Computed values

According to LDA, Al1 Fe1 La2 O6 (P4/mmm) has a formation energy of -3.23 eV/atom.